DFT results

Within HISS, an ultrathin sheet of scandium thiophosphate (P-1, No. 2) (thickness of 2 layers) is found to have a theoretical smallest valence-to-conduction band gap at the same k-point of 3.550 eV and a harmonic mean of the directional hole effective masses of 1.414 mₑ.
The (001) facet of Zr2TiO6 (P42/mnm, No. 136) (14.1 Å thin film) was studied in LDA, where its EA equals 2.4 eV.
Ni3CuAl4 (Im-3m, No. 229) was studied in r2SCAN, where its lattice constant a equals 5.767 angstrom.
Within PBEsol+U, Bi substituting for Pu in Rb2PuCl6 (P-3m1) (16.7% Bi) (remark: doubtful: the moment doesn't fit the electron count, so bands are partly filled on this k-mesh) is found to have a theoretical maximum bandgap in the neighbourhood of the Fermi energy of 1.699 eV and a theoretical gap between the highest occupied and lowest unoccupied levels of 0.000 eV.
The neutral Si vacancy (V_Si) in MoSiC2 (R3m, No. 160) (28-atom supercell, referenced to the pure elements) was studied in r2SCAN, where its E_f equals 3.5 eV.
Within MS-PBEl, neutral Ga on the In site (Ga_In) in In2GaBSb4 (Pmm2, No. 25) (32-atom supercell, referenced to the pure elements) (remark: doubtful: it includes the strain energy of another functional's geometry) is found to have an E_f of -0.2 eV.
Within PBEsol, a neutral Ni vacancy in Ru2Ir9Ni (P4/mmm) (48-atom cell) is found to have a N(E) within ~0.4 eV of E_F of 0.975 states/eV per atom.
Within PBEsol+SOC, the (0001) surface of NpBr3 (P63/m) (8.7 Å film) is found to have a surface energy γ of 0.2 J m⁻².
Within r2SCAN, Cs2VF2Br4 (I4/mmm, No. 139) is found to have a cell volume per atom of 33 Å³/atom.
The (11-20) facet of Cs2NaFeH6 (P-3m1, No. 164) (12.3 Å thin film) was studied in PBEsol, where its vertical distance between the film's topmost and bottommost nuclei equals 11.01 angstrom and its shortest interatomic distance equals 1.574 angstrom.
Within PET-OMAD-S (machine-learned potential), LaYMo2N6 (Pm) is found to have a bulk modulus of 105 GPa.
Neutral Ru on the La site (Ru_La) (17-fold site) in La3Ru2Zn9 (C2/m, No. 12) (28 atoms/cell) was studied in HSE06, where its N(E) within ~0.4 eV of E_F equals 0.441 states/eV per atom.
Within BEEF-vdW, dihafnium nitride (Pnnm, No. 58) (remark: doubtful: it includes the strain energy of another functional's geometry) is found to have a heat of formation of -1.2 eV per atom.
The neutral Ti vacancy (V_Ti) in TiAgAl2 (I-4m2, No. 119) (36 atoms/cell) was studied in r2SCAN, where its N(E) within ~0.4 eV of E_F equals 0.733 states/eV per atom.
The neutral Mo vacancy (V_Mo) in a sheet of NbMoSe4 (36 atoms/cell) was studied in PBEsol, where its electron work function equals 5.4 eV.
Within AM05, La2MnZnN (P4/mmm, No. 123) is found to have a N(E) within ~0.4 eV of E_F of 0.736 states/eV per atom and a maximum site-projected spin moment of 2.817 μB.